DFT results

Within PBEsol, intermetallic TiPtAg in I4mm, tetragonal is found to have a lowest zone-center optical phonon frequency (negative if imaginary) of 131.0 cm-1.